hybrid DFT (HSE06) run on diamond cubic Si, tin-nitrogen pair (SnSi–NSi), charge 0, spin 1/2, about C3v symmetry, nucleus: Si with 4 Si at 2.34 to 2.36 Å, 3.94 Å from the atom with the most spin, mean of 3 alike (remark: the isotropic part lacks core polarization) finished: ²⁹Si HFC Axx (principal value of smallest magnitude) = -17.7 MHz, ²⁹Si principal hyperfine coupling constant (intermediate in magnitude) = -19.0 MHz, ²⁹Si principal hyperfine coupling constant of largest magnitude = -25.4 MHz
hybrid DFT (HSE06) run on alpha-quartz SiO2 in P3221, C on O's site next to Sn on Si's site, charge +1, spin 1/2, about C1 symmetry, nucleus: Si with 4 O at 1.59 to 1.70 Å, 2.93 Å from the atom with the most spin (remark: this charge is never the stable one; the isotropic part lacks core polarization) finished: ²⁹Si HFC Axx (principal value of smallest magnitude) = -21.1 MHz, ²⁹Si principal hyperfine coupling constant (intermediate in magnitude) = -21.2 MHz, ²⁹Si principal hyperfine coupling constant of largest magnitude = -27.2 MHz
hybrid DFT (HSE06) run on 4H-SiC, oxygen-nitrogen pair (OC–NC), 4H polytype, charge 0, spin 1/2, on the hexagonal site of C and the quasi-cubic site of C, about Cs symmetry, nucleus: Si with 3 C at 1.86 to 2.00 Å and 1 Si at 2.47 Å, 2.47 Å from the atom with the most spin (remark: this charge is never the stable one; the isotropic part lacks core polarization) finished: ²⁹Si HFC Axx (principal value of smallest magnitude) = -22.2 MHz, ²⁹Si principal hyperfine coupling constant (intermediate in magnitude) = -22.3 MHz, ²⁹Si principal hyperfine coupling constant of largest magnitude = -28.6 MHz
hybrid DFT (HSE06) run on β-Si3N4 in P63/m, Si on N's site next to interstitial O, charge 0, spin 1/2, on the N site with 3 Si at a mean 1.74 Å, about C1 symmetry, nucleus: Si with 4 N at 1.71 to 1.74 Å, 3.44 Å from the atom with the most spin (remark: this charge is never the stable one; the isotropic part lacks core polarization) finished: ²⁹Si HFC Axx (principal value of smallest magnitude) = -5.03 MHz, ²⁹Si principal hyperfine coupling constant (intermediate in magnitude) = -5.27 MHz, ²⁹Si principal hyperfine coupling constant of largest magnitude = -6.35 MHz